DFT results

Formula, Space group, Theory, Lowest optical-branch frequency at the BZ center (negative for an imaginary mode) [1/cm]
orthorhombic aluminium sulphide (Al2S3), "Pbcn, orthorhombic", HSE06, 124.7
tetragonal Ag2Cu5, "I4/mmm, tetragonal", EAM (force field), 66.30